Calculated properties

formula	case	method	remark	Y 3d5/2 core ionization energy (relative to the vacuum level of the surface with no adsorbate, calibrated using one experimental peak) [eV]
hydroxylated bixbyite Y2O3(111) surface with 3.1 bridging OH groups per nm²	surface Y atom (bonded to 5 O, and to O of the adsorbate; 1.5 Å below the adsorbate-free surface's top heavy atom) beside reacted EtOH (split into C2H5O (on Y) and H (on O)), adsorption density 0.52 nm⁻²	r2SCAN ΔSCF on r2SCAN+rVV10 geometries	its lab check passed, but had no case like this; its calibration, in a metal, may not carry over; other products may be lower; less sure for a transition metal in a compound	160.09